1. AgGaS2O8 (C2/m): r²SCAN elastic constant (C46) -10.7 GPa
2. Sr3Ti2VO9 (C2/m): r2SCAN+U elastic constant (C44) 114 GPa, elastic constant (C55) 120 GPa, elastic constant (C66) 116 GPa, elastic constant (C15) 7.7 GPa, elastic constant (C25) 1.6 GPa, elastic constant (C35) 2.4 GPa
3. InSbSeS2 (P21/m): r2SCAN+rVV10 elastic constant (C11) 45.2 GPa, elastic constant (C12) 8.6 GPa, elastic constant (C13) 13.4 GPa, elastic constant (C22) 82.2 GPa, elastic constant (C23) 11.2 GPa, elastic constant (C33) 43.1 GPa
4. C14H12Cl2N2O (P-1): r2SCAN+rVV10 elastic constant (C11) 15.4 GPa, elastic constant (C12) 10.1 GPa, elastic constant (C13) 6.7 GPa, elastic constant (C22) 22.0 GPa, elastic constant (C23) 12.6 GPa, elastic constant (C33) 28.1 GPa